Calculated properties

LiTaO2 (No. 194)
functional: DFT-PBEsol
C13: 46.43 GPa
C33: 254.8 GPa
C44: 63.36 GPa
isotropic Poisson ratio (VRH): 0.228
longitudinal sound velocity v_l (polycrystalline): 5.770 km s⁻¹
polycrystalline transverse sound velocity: 3.427 km s⁻¹

WRu5Si4 (P4/mmm)
functional: AM05
enthalpy of formation: -0.64 eV per atom

Sn2Nb2O7 (No. 12)
functional: evGW0@r²SCAN
calculated energy band gap: 3.25 eV
experiment: Sn2Nb2O7 (pyrochlore, Fd-3m): band gap = 2.4 eV

Cd2MgZn3O6 (No. 1)
functional: MACE-MPA-0 (machine-learned potential)
lowest zone-center optical phonon frequency (negative if imaginary): 64.38 cm-1

Co3N (P6322), -0.75% uniaxial strain along [0001]
functional: DFT (r2SCAN)
remark: without LO-TO splitting
highest optical phonon frequency at Γ: 557 cm-1

TaBiO5 (P4/n)
functional: DFT (r2SCAN)
enthalpy of formation: -1.79 eV per atom

Sc2Ga3N5 (No. 44)
functional: PET-OMat-S (machine-learned potential)
remark: without LO-TO splitting
highest optical phonon frequency at Γ: 653 cm-1

In2Ga2AsP3 (Pmm2)
functional: DFT (r2SCAN)
calculated direct gap E_g,dir: 1.015 eV

PtSn2Se6 (No. 148)
functional: vdW-DF-cx
remark: doubtful: the gap is so narrow that the bands may be inverted
hole effective mass m_h* harmonically averaged over directions: 0.201 m_e

In3Al2As3Bi2 (No. 160)
functional: DFT-PBEsol
enthalpy of formation: -0.07 eV per atom

Cd4HgS5 (No. 119)
functional: DFT-PBEsol
Θ_D (elastic): 205.4 K

YIrInGa4 (No. 123)
functional: HSE03+SOC
remark: doubtful: differences from other cells or methods may come from unequal k-meshes, smearings or other settings
electronic DOS in a window of about ±0.2 eV centered on the Fermi energy: 0.273 states/eV per atom

TaCrN (No. 129), in the unit cell of ZrCrN
functional: DFT (r2SCAN)
electronic DOS in a window of about ±0.2 eV centered on the Fermi energy: 0.417 states/eV per atom

TaRuIrRh (No. 47)
functional: PET-OMat-S (machine-learned potential)
lowest zone-center optical phonon frequency (negative if imaginary): 118.0 cm-1

RbGaO2 (No. 122)
functional: AM05
cell volume per atom: 16.4 Å3/atom

Hf2MoN (No. 71)
functional: DFT-PBEsol
cell volume per atom: 15.7 Å3/atom